Calculated properties

formula	space group	theory	result
orthorhombic RuBr₂F₂	Cmmm, orthorhombic	r2SCAN+rVV10	formation energy -1.2 eV/atom
cubic K₂BeCl₄	Fd3̄m, cubic	r2SCAN+rVV10	volume 26 Å³/atom